## MgSb2Se4 [C2/m]
r2SCAN+rVV10, from the elastic constants results
longitudinal elastic wave velocity of the polycrystalline aggregate: 2.90 km/s
polycrystalline shear wave velocity v_s: 1.52 km/s
Debye temperature θ_D calculated from elastic constants: 157 K

## BaTa2O6 [Pbam, orthorhombic]
r2SCAN, from the elastic constants results
longitudinal elastic wave velocity of the polycrystalline aggregate: 5.40 km/s
polycrystalline shear wave velocity v_s: 2.97 km/s
Debye temperature θ_D calculated from elastic constants: 397 K

## BaMn2O(AsO4)2 [C2, monoclinic]
r2SCAN+U, from the elastic constants results
longitudinal elastic wave velocity of the polycrystalline aggregate: 4.70 km/s
polycrystalline shear wave velocity v_s: 2.52 km/s
Debye temperature θ_D calculated from elastic constants: 338 K

## In2SnTe [I-42d]
r2SCAN, from the elastic constants results
longitudinal elastic wave velocity of the polycrystalline aggregate: 3.29 km/s
polycrystalline shear wave velocity v_s: 1.77 km/s
Debye temperature θ_D calculated from elastic constants: 175 K

## Ag2BeSiS4 [I-4]
r2SCAN, from the elastic constants results
longitudinal elastic wave velocity of the polycrystalline aggregate: 5.05 km/s
polycrystalline shear wave velocity v_s: 2.38 km/s
Debye temperature θ_D calculated from elastic constants: 296 K